Crystal	Space group	System	Theory	Ionization energy [eV]
(010) Y2ScInN4 surface	C2/m, no. 12	8.4 Å thick film	HSE03	3.8
(010) Sc2In2AlN5 surface	Imm2, no. 44	6.8 Å thick film	GGA-PBEsol	4.2
In2SeS	C2/m	sheet, 1 layer	LAK	5.9
(11-20) MgZnO2 surface	R3m, no. 160	9.7 Å thick film	GGA-PBEsol	5.6